DFT results

| compound | system | theory | structural deformation energy of the sheet [eV] |
|---|---|---|---|
| single Au atom on free-standing 1L 1H-MoS2 with one S vacancy in the upper face at ε = +4% (biaxial tension) | at the top of the penetration barrier | r2SCAN+rVV10 | 2.81 |